Simulation summary

Calculations on the gas-phase dissociative electron attachment e⁻ + CuBr → Cu + Br⁻ with CCSD(T)//ωB97X-D3(BJ) (remark: not checked against measurements) yield a thermochemical threshold energy at 0 K of 0.02 eV.

Calculations on the gas-phase ion-pair formation e⁻ + GeHF2Cl → GeF2Cl⁺ + H⁻ + e⁻ with ωB97M-V//ωB97X-D3(BJ) (remark: not checked against measurements) yield a thermochemical threshold energy at 0 K of 12.11 eV.

Calculations on loss of neutral InH$_{2}$ on electron ionization of gaseous InH$_{2}$(NiPr$_{2}$) to leave a rearranged NiPr$_{2}$⁺ cation and 2 free electrons with ωB97M-V//ωB97X-D3(BJ) (remark: not checked against measurements) yield a thermochemical threshold energy at 0 K of 7.77 eV.

Calculations on the gas-phase dissociative electron attachment e⁻ + PtMe2 → PtMe + CH3⁻ with ωB97M-V//ωB97X-D3(BJ) (remark: not checked against measurements; includes a large, rough spin-orbit shift) yield a thermochemical threshold energy at 0 K of 2.48 eV.

With r2SCAN-D4//ωB97X-D3(BJ), we obtain for electron-impact ion-pair formation of Mn⁺ and Br⁻ from gas-phase MnBr (remark: not checked against measurements) a thermochemical threshold energy at 0 K of 7.16 eV.

With r2SCAN-D4//ωB97X-D3(BJ), we obtain for the electron-induced loss of a singly charged hydrogen cation from gas-phase RhH$_{3}$ leaving neutral RhH$_{2}$ and 2 free electrons (remark: not checked against measurements) a thermochemical threshold energy at 0 K of 16.53 eV.

With PBE0-D3(BJ)//ωB97X-D3(BJ), we obtain for the gas-phase ion-pair formation e⁻ + Rh(Me-amd) → Rh⁺ + Me-amd⁻ + e⁻ (Me-amd: N,N'-dimethylacetamidinato) (remark: not checked against measurements; a ground state's spin is unsure; an atom's spin-orbit lowering may be too small) a thermochemical threshold energy at 0 K of 8.70 eV.

Calculations on the gas-phase dissociative ionization e⁻ + Hdmamp → dmamp + H⁺ + 2 e⁻ (parent molecule: 1-dimethylamino-2-methyl-2-propanol, dmamp: 1-dimethylamino-2-methyl-2-propoxyl radical) with B2GP-PLYP-D3(BJ)//ωB97X-D3(BJ) (remark: this method's mean absolute error is over its lab check's limit) yield a thermochemical threshold energy at 0 K of 18.05 eV.